Formula; Case; Method; Remark; Initial-state O 1s binding-energy shift (relative to its element's mean in the defect-free film) [eV]; Initial-state O 1s binding-energy shift (relative to the same atom without the defect) [eV]
InGaZnO4 in the amorphous state; "O atom (bonded to 4 Zn; 3.21 Å from the defect) at an O vacancy (charge +2; the missing O was bonded to 2 Ga and 1 Zn; nearest metals Ga at 1.6 Å, Zn at 1.9 Å, Zn at 2.5 Å, Ga at 2.8 Å and Zn at 3.1 Å)"; DFT-r2SCAN; "not checked against measurements; a learned potential made the glass; includes a lasting rearrangement of the glass; without the cell's charged background, about 0.2 eV higher per unit of positive charge; with the core hole its sign may differ"; 0.30; 0.16